{"compound": "HoCo3Cu2", "space_group": "P6/mmm", "method": "PBEsol+SOC", "density of states within about 0.2 eV of the Fermi level [states/eV per atom]": 1.641, "largest spin moment on one atom [μB]": 3.428, "largest orbital moment on one atom, in size [μB]": 3.892}
{"compound": "Ni3Si", "space_group": "Pm-3m", "method": "DFT (PBEsol)", "density of states within about 0.2 eV of the Fermi level [states/eV per atom]": 0.553, "mean Fermi velocity [10⁵ m/s]": 1.504}
{"compound": "Cr₄SiC₂P", "space_group": "P6̄m2", "system": "in the unit cell of Nb₄SiC₂P", "method": "DFT (PBEsol)", "density of states within about 0.2 eV of the Fermi level [states/eV per atom]": 0.946, "spin polarisation near the Fermi level [%]": 39.03, "largest spin moment on one atom [μB]": 1.555}
{"compound": "GaPt₂Ni₃", "space_group": "Cmmm", "method": "r2SCAN meta-GGA", "density of states within about 0.2 eV of the Fermi level [states/eV per atom]": 1.022}